First-principles data

BaV3O8 [R-3] by PBEsol+DMFT -> maximum long-time d-shell magnetic moment in the paramagnetic phase 0.939 μB, highest instantaneous on-site magnetic moment of the d electrons 1.531 μB
ZnWO4 [P21/c], (010) surface, 9.3 Å film by r2SCAN -> E_vac − E_VBM 7.9 eV
CaNiSi2 [Cmcm], (001) surface, 7.8 Å film by r2SCAN -> theoretical band gap 0.0 eV
Ti3MoC3 [Cmcm], (001) face, 8.6 Å film by r2SCAN -> γ_surf 1.8 J/m^2